Computed values

With r2SCAN, we obtain for Cu₄Sc₃GaO₈ in P6₃/mmc, #194 a mean atomic volume of 12 Å³/atom. With r2SCAN+rVV10, we obtain for CsAlWSi2N5 in P3 a D_calc of 4.32 g/cm^3, a formation energy ΔE_cp relative to the most competing phases of 61 meV per atom, an energy of cohesion of 5.75 eV/atom and a total density of states (TDOS) at E_F of 0.24 per eV per atom. Calculations on high-pressure orthorhombic tungsten dioxide with r2SCAN+U yield a shear modulus of elasticity of 135 GPa and a Young's modulus (Y) of 341 GPa. Calculations on the cesium hydroxide(111) surface in Cmc2₁, #36 with r2SCAN yield an E_surf of 0.2 J/m². Calculations on ZnAu₂O₄ in I4₁/amd, #141 with HSE06+D3 yield a mean atomic volume of 14 Å³/atom. With r2SCAN, we obtain for Sr₅MoO₈ in Pnnm, #58 a D_calc of 5.04 g/cm^3, a formation energy ΔE_cp relative to the most competing phases of 99 meV per atom and an energy of cohesion of 5.47 eV/atom. With r2SCAN, we obtain for Pb8Cr7PoO32 in P1 a calculated VBM–CBM gap of 1.5 eV. Calculations on LiNi₄CoO₆ in C2/m, #12 with r2SCAN+rVV10 yield a mean atomic volume of 9 Å³/atom.